Task: estimate the r2SCAN+rVV10 result for PbK8Te6 (I-42m).
Answer: interband imaginary permittivity ε″ at 0.5 eV 0.07, interband imaginary permittivity ε″ at 0.75 eV 0.88, interband imaginary permittivity ε″ at 1 eV 0.67, interband imaginary permittivity ε″ at 1.25 eV 0.31, interband imaginary permittivity ε″ at 1.5 eV 0.30 and interband imaginary permittivity ε″ at 2 eV 0.19

Q: What does r2SCAN+rVV10 give for Cu2BaSb3 (I4/mmm)?
A: The absorption cross section per unit volume of a small sphere in water from 400 to 700 nm is 22 μm²/μm³ and the absorption cross section per unit volume of a small sphere in water from 700 to 1350 nm is 5.8 μm²/μm³.